r²SCAN run on amorphous InGaZnO4 of low density (5.24 g/cm³), O atom (bonded to 1 In and 2 Ga; 3.02 Å from the defect) at interstitial H (charge -1; as H on metal; nearest metals In at 1.8 Å, In at 1.9 Å, Zn at 2.6 Å, Ga at 2.8 Å and In at 3.4 Å) (remark: not checked against measurements; a learned potential made the glass; usually not the lowest form at this charge; includes a lasting rearrangement of the glass; without the cell's charged background, about 0.2 eV higher per unit of positive charge; with the core hole its sign may differ) finished: initial-state O 1s binding energy relative to the average for oxygen in the defect-free film = 0.09 eV, O 1s BE shift (initial state only, same atom, defective minus pristine) = -0.08 eV
HSE06-D3(BJ)//r2SCAN+rVV10 run on a-HfO2 (6.7 OH/nm²), reaction O-H* + HfCp2Cl2 → O-Hf(C5H5)Cl2* + CpH (HfCp2Cl2 = dichlorobis(cyclopentadienyl)hafnium) at a full inhibitor layer of aniline (bound by aniline + OH* → C6H6N* + H2O; 4.2 per nm²), less one molecule per cell,, lateral cell area: 1.19 nm² (remark: not checked against measurements; from a constrained structure, not a true saddle; one patch of a glass that a learned potential made) finished: transition-state level, with the zero of energy at the separated reactants = 1.51 eV, barrier height measured from the adsorbed state = 2.55 eV, ΔE‡ shift of the TS level by the inhibitor (inhibited − uninhibited, best site on each) = 2.35 eV
CCSD(T)//ωB97X-D3(BJ) run on the gas-phase dissociative ionization e⁻ + Me-amd → CH3NC(CH3)N⁺ (rearranged) + CH3 + 2 e⁻, parent molecule: the neutral radical of the N,N'-dimethylacetamidinato ligand (remark: not checked against measurements) finished: E_th (thermochemical, 0 K) = 9.88 eV
r2SCAN + harmonic transition-state theory run on hexagonal Ru (ruthenium) [P63/mmc, no. 194], migration of the H interstitial, (001) in-plane diffusion, the slowest direction, tunnelling not included (remark: this method missed its lab check on activation energies) finished: log10 diffusivity (m²/s, T = 100 °C) = -16.0, log10 diffusivity (m²/s, T = 400 °C) = -11.5, log10 diffusivity (m²/s, T = 800 °C) = -9.5, Arrhenius activation energy E_a of diffusion at 400 °C = 0.74 eV, log10 of the diffusion pre-exponential factor D_0 (m²/s) at 400 °C = -6.0
HSE06-D3(BJ)//r2SCAN+rVV10 run on a-Al2O3 (7.2 OH/nm²), reaction O-H* + MoO2Cl2 → O-MoO2Cl* + HCl at a full inhibitor layer of 1,2,4-triazole (bound by triazole + OH* → C2H2N3* + H2O; 2.7 per nm²), lateral cell area: 1.11 nm² (remark: not checked against measurements; one patch of a glass that a learned potential made; the slab has a lower form) finished: final-state energy with products adsorbed, relative to reactants at infinite separation = -0.64 eV, reaction energy between isolated reactants and isolated products = -0.24 eV
r2SCAN+rVV10 run on 2×1-reconstructed Si(001), otherwise H-terminated, reaction SiH2Cl2(g) → SiH2Cl* + Cl* (dissociative adsorption; SiH2Cl goes to the Si atom and Cl to the Ge atom) at neighbouring atoms of two dimers in one row (bare Si and bare Ge), 2.36 nm² slab cell finished: transition-state interatomic distance of the Si–Si bond made in the reaction = 2.81 angstrom, d(Cl–Ge) at the TS (bond formed) = 2.60 angstrom, R(Si-Cl) in the transition-state geometry, bond broken = 2.16 angstrom, ν_i(TS), lower bound = 54 cm-1
r²SCAN run on amorphous In-Ga-Zn oxide (In:Ga:Zn = 3:1:1), O atom (neighbours In at 2.07 Å (which has 4 O), In at 2.14 Å (6 O), In at 2.17 Å (6 O); 1.89 Å from the defect) at an O vacancy holding one H (charge +1; as H on metal; the missing O was bonded to 3 In; nearest metals In at 2.1 Å, In at 2.1 Å, In at 2.1 Å, Ga at 3.5 Å and In at 3.8 Å) (remark: not checked against measurements; a learned potential made the glass; without the cell's charged background, about 0.2 eV higher per unit of positive charge; with the core hole its sign may differ) finished: initial-state O 1s binding energy relative to the average for oxygen in the defect-free film = 0.07 eV, O 1s BE shift (initial state only, same atom, defective minus pristine) = 0.51 eV
ωB97M-V//PBE0-D3(BJ) run on gas-phase reaction PdCl2(tmeda) → PdCl2 + tmeda, tmeda: tetramethylethylenediamine (remark: not checked against measurements; unsure, as CCSD(T) disagrees; spin-orbit coupling is treated only roughly) finished: ΔH_diss(298 K) of the bond = 317.2 kJ mol⁻¹, Gibbs free energy change of the reaction at 298 K and 1 bar = 256 kJ mol⁻¹, Gibbs free energy change of the reaction at 500 K and 1 bar = 216 kJ mol⁻¹, Gibbs free energy change of the reaction at 700 K and 1 bar = 177 kJ mol⁻¹
r2SCAN ΔSCF on r2SCAN+rVV10 geometries run on bare NiAl(110) surface, surface Al atom (bonded to 6 Ni and 2 Al, and to N of the adsorbate; 0.2 Å above the adsorbate-free surface's top heavy atom) beside intact adsorbed pyridine, at a coverage of 1.08/nm² (remark: its lab check passed, but had no case like this) finished: aluminum 2p3/2 core-electron binding energy shift (ΔCEBE) from the same level in the substrate = 0.31 eV, initial-state contribution to the substrate-referenced aluminum 2p3/2 binding-energy shift = 0.42 eV, Al 2p3/2 core-level shift from the substrate line (final-state part only) = -0.11 eV
rev-vdW-DF2 on r2SCAN+rVV10 geometries run on F-doped silicon oxide (SiOF) with 7 at.% F (amorphous Si36F8O68 model), reaction Si-O + H2O → Si-OH + H-O of one molecule with one Si-O bond, at the bond site of the lowest-energy saddle point identified (remark: barely checked against measurements; the glass is a bond-switching model; probably about 0.2 eV too low, to judge by coupled cluster on molecules) finished: ΔE‡ relative to the molecule's lowest minimum beside the bond = 0.69 eV
rev-vdW-DF2//r2SCAN+rVV10 run on otherwise H-passivated 4H-SiC(000-1) surface with bilayer-high steps, reaction SiCl2(g) → SiCl2* (addition to dangling bonds; one Si atom bonds to the bare site) at a bare Si atom at a step's edge, adjacent Si-H group, surface supercell of 2.62 nm² (remark: not checked against measurements) finished: energy of the product relative to the separated reactants = -1.72 eV
HSE06 run on alpha-quartz silica, C–N complex (C_O–N_O), charge 0, spin 1/2, about C1 symmetry, nucleus: O with 2 Si at 1.61 to 1.62 Å, 2.81 Å from the atom with the most spin finished: ¹⁷O Fermi contact term = -24.2 MHz, uniaxial hyperfine constant b of the oxygen-17 nucleus (A∥ = a + 2b) = -2.52 MHz, ¹⁷O quadrupole coupling constant = -5.49 MHz, EFG asymmetry (V_xx − V_yy)/V_zz = 0.14, Voronoi atomic spin population ρ = 0.020 electrons, s-orbital spin population in the atom's PAW sphere = 0.003 electrons
rev-vdW-DF2 on r2SCAN+rVV10 geometries run on organosilicate glass (SiCOH) with one methyl group to three Si (modelled as Si30C10O55H30), one He atom, at one cell's bottleneck, centred 1.97 Å from the nearest atom of the undisturbed glass, closest contact He to H 2.14 Å (remark: not checked against measurements; the glass is a bond-switching model; what the saddle joins is unconfirmed; the top is approximate, as no saddle converged) finished: E_a for permeation (highest transition state on the easiest route through the glass vs. the free gas) = 0.14 eV, activation energy for diffusion, from the most stable site to the top of the easiest path through the glass = 0.19 eV
r2SCAN+rVV10 run on unsupported (011) nanosheet comprising 8 cationic layers of orthorhombic Pca21-Hf0.5Zr0.5O2, c as the polar axis, Hf layers alternating with Zr layers, 37 Å² surface cell with 1 H⁺ bound to the negative side and 1 NH2⁻ to the positive side (remark: not checked against measurements; rough, as the bare film leaves this phase) finished: NH3 adsorption energy per pair of charges placed on the faces, relative to the clean slab (negative if exothermic) = -0.703 eV
LDA run on Sr-doped rutile TiO2 with 1 Sr replacing Ti and 1 O vacancy per 8 formula units, lowest-energy arrangement identified, zero stress, space group Cm (No. 8), axes of the ideal rutile cell with a ≤ b (remark: not checked against measurements; the cell is polar, so this may be a frozen ferroelectric's response; its symmetry isn't settled; undoped rutile TiO2 comes out much too soft; includes local shifts around the defects) finished: ionic polarization P_ion (nominal charges) = 3.5 μC/cm²
ωB97M-V//PBE0-D3(BJ) run on gas-phase reaction Ga(NMe2)2(OiPr) → Ga(NMe2)2 + OiPr (remark: not checked against measurements) finished: ΔH_diss(298 K) of the bond = 380.8 kJ mol⁻¹, Gibbs free energy change of the reaction at 298 K and 1 bar = 325 kJ mol⁻¹, Gibbs free energy change of the reaction at 500 K and 1 bar = 284 kJ mol⁻¹, Gibbs free energy change of the reaction at 700 K and 1 bar = 243 kJ mol⁻¹
r2SCAN+rVV10 run on wurtzite Al0.75Sc0.25N with Y on 8.33% of the cation sites, (0001) film at 0% biaxial strain, one quasi-random Al32Sc12Y4N48 cell, uniform polarization reversal through the layered hexagonal structure (remark: this method missed its lab check; real films switch at far lower fields) finished: E_c,int from the path's maximum slope, forward direction = 25.5 MV/cm, intrinsic coercive field for backward switching, from the steepest slope of the energy path = 24.0 MV/cm
r2SCAN+rVV10 run on β-Si3N4(0001) with surface densities of 6.0 nm⁻² for NH2 and 6.0 nm⁻² for NH, band of the bend of CH bonded to two C and Hf (the 2nd highest in wavenumber of 5 such; 3 modes per cell) at the reacting site after the step N-H* + Hf(MeCp)2Me(OMe) → N-Hf(MeCp)2(OMe)* + CH4, lateral cell size 1.5 nm² (remark: the product may have lower forms) finished: contrib. of named motion to band = 66 %
one-shot HSE06 on r2SCAN+rVV10 orbitals and geometries run on unsupported 4-cation-layer slab model of the rutile (P42/mnm) GeO2 (110) surface, 2×1 slab, coverage of 4 H2O per 36 Å² on each face (remark: not checked against measurements; some molecules are loosely bound and turn easily; sensitive to the arrangement of H) finished: ionization energy shift with respect to the bare film (referenced to the bulk band edge, average of both faces) = -2.20 eV
ωB97M-V//r2SCAN+rVV10 run on fivefold-coordinated site on the α-AlF3 (01-12) surface, reaction AlI2* + F* → Al vacancy + AlFI2(g) at a top Al atom (originally bonded to 5 F), lateral cell area of 1.92 nm² (remark: not checked against measurements; a state may be metastable) finished: energy to desorb the etch product = 3.95 eV
r2SCAN+rVV10 run on bare TiN(100) surface, reaction [C4H9S]* + Mo(C6H6)2 → [C4H9S]Mo(C6H6)* + C6H6 at a full inhibitor layer of butanethiol (bound by BuSH → C4H9S* + ½ H2; 5.6 per nm²), lateral cell area: 1.78 nm² (remark: not checked against measurements; a structure isn't fully relaxed; from a constrained structure, not a true saddle; its electronic state is in doubt; the reference layer relaxed to a lower form) finished: transition-state level, with the zero of energy at the separated reactants = 5.25 eV
r2SCAN-D4//ωB97X-D3(BJ) run on the gas-phase dissociative ionization e⁻ + C6F14 → CF3CF2CFCF2CF2CF3⁺ (rearranged) + F + 2 e⁻, parent molecule: perfluorohexane finished: E_th (thermochemical, 0 K) = 13.96 eV
vdW-DF2 run on SiH3(NEt2) adsorbed on bare W(110), molecularly adsorbed at 0.88 per nm² (remark: the same calculation in r2SCAN+rVV10 missed its lab check) finished: ΔE_ads (negative means binding) = -1.91 eV
harmonic transition-state theory on optB88-vdW//rev-vdW-DF2 run on reaction Rh(acac)(cod)* → Rh(CH3C(O)CHC(CH2)O)(cod)* + H* on Rh(111) precovered with 5.1 H per nm², 1.57 nm² cell, acac: acetylacetonate, cod: 1,5-cyclooctadiene (remark: the same calculation in rev-vdW-DF2 missed its lab check on clean surfaces' barriers; may be too fast, as any rise to the separated fragments isn't counted) finished: log₁₀ of the forward rate constant k_f (s⁻¹) at 200 °C = 8.3, log₁₀ of the forward rate constant k_f (s⁻¹) at 300 °C = 9.1, log₁₀ of the forward rate constant k_f (s⁻¹) at 400 °C = 9.7